{"compound": "MgSn7O8", "space_group": "I4mm", "system": "substitutional Bi impurity at the Sn site (site 4 of 7), sublattice concentration 1/14", "method": "r2SCAN+D3(BJ)+SOC", "remark": "doubtful", "energy of substitution [eV]": 1.5}
{"compound": "Zr2Pd4ZnAl", "space_group": "P-3m1", "system": "substitutional In impurity at the Pd site (next to 4 Pd, 3 Zn and 4 Zr), sublattice concentration 1/16", "method": "DFT-r2SCAN", "energy of substitution [eV]": 1.0}
{"compound": "Zr3Ti3NiSb2", "space_group": "P31m", "system": "Ag substituting for Ti, 1 in 9", "method": "DFT (LDA)", "remark": "doubtful: it includes the strain energy of another functional's geometry", "energy of substitution [eV]": 0.4}
{"compound": "Ba2Pd4ZnAs3", "space_group": "P-4m2", "system": "substitutional Pt impurity at the Pd site (site 2 of 3), sublattice concentration 1/16", "method": "DFT-r2SCAN", "remark": "doubtful: the cells may differ in a second way, such as a distortion that only some of them made, so their differences needn't come from the stated change", "energy of substitution [eV]": 0.0}
{"compound": "RuO2", "space_group": "P42/mnm", "system": "Br substituting for O, 1 in 16", "method": "TPSS", "remark": "doubtful: it includes the strain energy of another functional's geometry", "energy of substitution [eV]": 3.9}
{"compound": "CaScZn4", "space_group": "F-43m", "system": "Ag substituting for Zn, 1 in 16", "method": "SevenNet-l3i5 (machine-learned potential)", "energy of substitution [eV]": 0.0}
{"compound": "4H-SiC", "system": "substitutional Sn impurity at the C site (site 2 of 2), sublattice concentration 1/36", "method": "DFT-HSE06", "remark": "doubtful: it includes the strain energy of another functional's geometry", "energy of substitution [eV]": 8.5}
{"compound": "ScHf4Zn5", "space_group": "P4/mmm", "system": "Ti substituting for Sc, 1 in 4", "method": "PET-OMat-S (machine-learned potential)", "energy of substitution [eV]": 0.4}
{"compound": "CaO", "system": "substitutional H impurity at the O site, sublattice concentration 1/27", "method": "DFT-PBEsol", "energy of substitution [eV]": 6.0}
{"compound": "Ba2CuO3", "space_group": "Immm", "system": "Mo substituting for Cu, 1 in 5", "method": "DFT (LDA)", "remark": "doubtful: it includes the strain energy of another functional's geometry", "energy of substitution [eV]": -1.6}
{"compound": "Sc6Al2CN", "space_group": "I4/mmm", "system": "substitutional Co impurity at the Al site, sublattice concentration 1/6", "method": "DFT-HSE06", "remark": "doubtful: it includes the strain energy of another functional's geometry", "energy of substitution [eV]": 1.4}
{"compound": "K2TaSnO6", "space_group": "Fm-3m", "system": "In substituting for Sn, 1 in 4", "method": "PET-MAD-S 1.6 (machine-learned potential)", "energy of substitution [eV]": 2.5}
{"compound": "MgLa3Al2", "space_group": "P4/mmm", "system": "Ga substituting for Al, 1 in 8", "method": "MACE-MPA-0 (machine-learned potential)", "energy of substitution [eV]": -0.4}
{"compound": "L12 PtCu3", "system": "substitutional Y impurity at the Pt site, sublattice concentration 1/8", "method": "DFT-PBEsol", "energy of substitution [eV]": 0.7}
{"compound": "W3ReSSe7", "space_group": "P1", "system": "substitutional Mo impurity at the W site (next to 2 S and 4 Se), sublattice concentration 1/6", "method": "rVV10", "remark": "doubtful: the cells may differ in a second way, such as a distortion that only some of them made, so their differences needn't come from the stated change", "energy of substitution [eV]": -0.5}
{"compound": "orthorhombic LaGaO3", "system": "substitutional Nb impurity at the La site, sublattice concentration 1/8", "method": "DFT-PBEsol", "energy of substitution [eV]": 6.2}